We ran GGA-PBE on a (110) thin film of copper (about 8 Å thick, with gold in place of the outermost copper) and found that its density of states within about 0.2 eV of the Fermi level is 0.293 states/eV per atom.